Crystal	Space group	Method	D(E$_F$) [per eV per atom]
hexagonal La2NdAl6	P6/mmm	r²SCAN	0.511
Nb2MoB6	P6/mmm	r²SCAN	0.32
Ti4N5	C2/m	r²SCAN	0.21
La$_2$Ru$_2$Al	Immm	r²SCAN	0.547